Crystal	Symmetry	Case	Theory	Remark	D(E) averaged from about 0.4 eV below to about 0.4 eV above E_F [states/eV per atom]
LuScSe2	P-6m2	2 + 2 superlattice	SCAN	-	0.429
Hf2Zr3Rh	No. 166	-	MGGAC	-	1.088
CsRbCd2SbBi	Pma2	2 + 2 superlattice	r2SCAN	doubtful: the k-mesh, or the interpolation on it, may be too coarse	0.119
Ti2Ni3	Cmcm	-	r2SCAN	-	0.709